{"formula": "L12 lanthanum tristannide", "xc": "GGA-PBEsol", "electronic density of states near the Fermi level (within about 0.4 eV) [states/eV per atom]": 0.561}
{"formula": "Ru7Mo", "sg": "P-6m2, #187", "case": "(11-20) slab, slab thickness = 5.4 Å", "xc": "HISS", "remark": "doubtful: it includes the strain energy of another functional's geometry", "surface energy per unit area [J/m^2]": 3.60}
{"formula": "HgCd2Se2Te", "sg": "Cm, #8", "case": "(0 1 0) slab, slab thickness = 4.4 Å", "xc": "r²SCAN", "EA [eV]": 3.72}
{"formula": "Ni4Pt4Co", "sg": "I4/mmm, #139", "case": "(1 0 0) slab, slab thickness = 7.9 Å", "xc": "r²SCAN", "surface energy per unit area [J/m^2]": 2.19}
{"formula": "MgPb6S7", "sg": "C2/m", "case": "(001) surface, 9.1 Å film", "xc": "MS0", "VBM depth below vacuum [eV]": 4.72}
{"formula": "Sc4RuPd3", "sg": "P4/mmm", "xc": "HISS", "electronic density of states near the Fermi level (within about 0.2 eV) [states/eV per atom]": 0.450}
{"formula": "CrB-type niobium monoboride", "case": "(1 0 0) slab, slab thickness = 9.8 Å", "xc": "LDA", "electronic density of states near the Fermi level (within about 0.2 eV) [states/eV per atom]": 0.522}
{"formula": "RhAuIn4", "sg": "P4/mmm", "case": "(101) surface, 14.8 Å film", "xc": "r²SCAN", "average nearest-neighbour interatomic distance [angstrom]": 2.737, "geometric slab thickness excluding atomic radii [angstrom]": 13.02, "shortest nearest-neighbor distance [angstrom]": 2.684}
{"formula": "SnPt5Mg", "sg": "P4/mmm, #123", "case": "neutral antisite platinum on the magnesium sublattice (Pt_Mg), 28-atom supercell, referenced to the pure elements", "xc": "TM", "remark": "doubtful: it includes the strain energy of another functional's geometry", "defect formation enthalpy ΔHf [eV]": 2.19}
{"formula": "GaInSSe", "sg": "C2/m, #12", "case": "lead substituting for gallium (Pb_Ga), 1 in every 6 substituted", "xc": "LDA", "remark": "doubtful: it includes the strain energy of another functional's geometry", "ΔE_sub [eV]": 0.94}
{"formula": "AgNb2F12", "sg": "P-1, #2", "xc": "HSE06+D3(BJ)", "electronic density of states near the Fermi level (within about 0.4 eV) [states/eV per atom]": 0.188}
{"formula": "wurtzite zinc sulfide", "sg": "P63mc, #186", "case": "titanium substituting for zinc (Ti_Zn), 1 in every 18 substituted", "xc": "GW (G₀W₀@HSE06)", "theoretical widest band gap in the vicinity of the Fermi level [eV]": 2.299, "theoretical HOMO-LUMO energy gap ΔEHL [eV]": 1.485, "experiment": "undoped ZnS (2H, P63mc): band gap 3.91 eV (2 K, gap at Gamma)"}
{"formula": "In2SeS", "sg": "P63mc, #186", "case": "sheet, N = 2 layers", "xc": "HSE06+D3", "theoretical bandgap energy [eV]": 2.10}
{"formula": "CuAu3", "sg": "R-3m, #166", "case": "(10-10) slab, slab thickness = 8.2 Å", "xc": "GGA-PBEsol", "surface energy per unit area [J/m^2]": 1.22}
{"formula": "Al3Cu2", "sg": "P-3m1, #164", "xc": "optB86b-vdW", "electronic density of states near the Fermi level (within about 0.4 eV) [states/eV per atom]": 0.270}
{"formula": "MoWNbSe6", "sg": "Cm, #8", "case": "sheet, thickness 1 layer", "xc": "r²SCAN+D3(BJ)", "vacuum work function [eV]": 5.47}